Calculated properties

Within BLYP, MoTeSeF (P2/m, monoclinic) (superlattice, 1/1 stacking) (remark: doubtful: the cells may differ in a second way, such as a distortion that only some of them made, so their differences needn't come from the stated change) is found to have a density of states N(E) averaged over approximately E$_F$ ± 0.4 eV of 0.443 states/eV per atom.

Within PBEsol, TiWCoCu (Pm) is found to have an E$_f$ of 0.00 eV/atom.

LaAu$_4$Ag (F$\bar{4}$3m, cubic) was studied in mTASK, where its density of states N(E) averaged over approximately E$_F$ ± 0.4 eV equals 0.471 states/eV per atom.

AgPtCu2 (P2/m) (1 + 1 superlattice) was studied in EAM (force field), where its VRH shear modulus G equals 42.49 GPa, its E$_{VRH}$ equals 114.7 GPa, its isotropic Poisson ratio (VRH) equals 0.350, its longitudinal wave velocity of the polycrystalline aggregate equals 3.751 km/s, its transverse elastic wave velocity in the polycrystal equals 1.802 km/s and its Debye temperature from elastic constants equals 252.4 K.

CoFeAl4 (P4/mmm) was studied in PET-OMat-S (machine-learned potential), where its average volume per atom equals 12.9 Å^3/atom.

LiBaCaCuO$_4$ (Pmm2, orthorhombic) (superlattice, 2/2 stacking) was studied in PBEsol, where its average volume per atom equals 13.2 Å^3/atom.

Within r2SCAN, Pd4Ag2AlGa (Pmmm) (1 + 1 superlattice) is found to have a D$_{calc}$ of 10.13 g/cc, a ⟨d$_{NN}$⟩ of 2.649 angstrom, an a-axis length of 2.927 angstrom, a b of 5.847 angstrom, a unit-cell parameter c of 7.069 angstrom and an average distance between Ga and its 12 nearest neighbours of 2.697 angstrom.

Within r2SCAN, HfBiSb (Pma2, orthorhombic) (superlattice, 2/2 stacking) is found to have an E$_f$ of -0.22 eV/atom.

Within r2SCAN, Zn$_2$Ga$_2$O$_5$ (R3m, rhombohedral) is found to have a calculated band gap of 1.68 eV.

Within LDA (VWN), Mg$_2$YGe$_2$ (I4/mmm, tetragonal) is found to have a density of states N(E) averaged over approximately E$_F$ ± 0.4 eV of 0.414 states/eV per atom.

Y5B (R-3m) was studied in r2SCAN-L, where its calculated band gap equals 0.00 eV.

Within rev-vdW-DF2, NbVTe$_4$ (P$\bar{3}$m1, trigonal) (superlattice, 1/1 stacking) is found to have a net spin moment of 0.16 Bohr magnetons per atom.

Within HSE06, Pd$_2$NiPtSi$_2$ (P$\bar{4}$m2, tetragonal) (superlattice, 1/1 stacking) is found to have a density of states N(E) averaged over approximately E$_F$ ± 0.4 eV of 0.130 states/eV per atom.

Li$_2$LaYCu$_4$P$_4$ (P$\bar{3}$m1, trigonal) (superlattice, 1/1 stacking) was studied in r2SCAN, where its average volume per atom equals 15.5 Å^3/atom.

HfTaCr$_4$ (F$\bar{4}$3m, cubic) was studied in HSE06, where its density of states N(E) averaged over approximately E$_F$ ± 0.4 eV equals 0.400 states/eV per atom.

Re2AlGaSi2 (P21/m) (2 + 2 superlattice) was studied in r2SCAN, where its average volume per atom equals 13.6 Å^3/atom.

NaLiPbGeBr$_6$ (R3, rhombohedral) was studied in GAM, where its electron band mass equals 0.73 m0.

Within r2SCAN, Mn2CoGa (F-43m) (remark: doubtful: two programs disagree under PBEsol) is found to have a real part of the complex refractive index at 589 nm of 3.047, an absorption index k at 589 nm of 2.639 and an absorption index k at 193 nm of 1.909.

Within PBEsol, Mg$_2$Zn$_4$S$_4$TeSe (Cm, monoclinic) is found to have an average volume per atom of 22.3 Å^3/atom.

Ti$_2$Co$_2$SiGe (P2$_1$/m, monoclinic) (superlattice, 2/2 stacking) was studied in HSE06, where its calculated band gap equals 0.00 eV.

SrCaO$_2$ (R$\bar{3}$m, rhombohedral) (superlattice, 1/1 stacking) was studied in AM05, where its compression modulus equals 100 GPa.

zirconium monosulfide (ZrS) (P6$_3$/mmc, hexagonal) was studied in PET-MAD-S 1.6 (machine-learned potential), where its E$_f$ equals -1.78 eV/atom.

Within PBEsol, Mo3Mg (Pm-3n) is found to have an average volume per atom of 15.5 Å^3/atom.

CdZn$_2$BiSb (P$\bar{3}$m1, trigonal) (superlattice, 2/2 stacking) was studied in LDA (remark: doubtful: it includes the strain energy of another functional's geometry), where its E$_f$ equals 0.22 eV/atom.